Simulation summary

Au₂SbS₂ in C2/m, no. 12 was studied in r²SCAN+rVV10, where its density equals 7.95 g cm⁻³, its signed distance to the hull of all other phases (positive above) equals 34 meV/atom and its E_coh equals 3.46 eV/atom.